Calculated properties

Crystal, Space group, System, Functional, Mean density of states in a window of roughly ±0.2 eV centred on EF [states/eV per atom]
(100) Nb8Ta surface, I4/mmm, d_slab = 19.6 Å, r²SCAN+SOC, 1.200
(11-20) Au3Sb2 surface, R-3m, d_slab = 7.9 Å, HSE06 hybrid DFT, 0.440